| Compound | Space group | Theory | Formation energy [eV/atom] |
|---|---|---|---|
| NbWSi$_4$ | P4/mmm | DFT (r2SCAN) | -0.37 |
| Mn$_4$Fe$_3$Ga$_2$ | P$\bar{1}$ | DFT (r2SCAN) | -0.06 |
| FeAlBP$_3$O$_{12}$ | P$\bar{3}$ | r2SCAN+U | -2.57 |
| Ta$_2$O$_3$F$_3$ | I2$_1$3 | DFT (PBEsol) | -3.01 |
| AlMoO$_3$ | R3m | r2SCAN+U | -2.65 |
| PdPtSe$_2$ | Pmmm | vdW-DF-cx | -0.21 |
| BeSiB2As4 | I-4 | DFT (r2SCAN) | -0.13 |
| Ba12Hf6Zr5TiO36 | P-3m1 | DFT (r2SCAN) | -3.61 |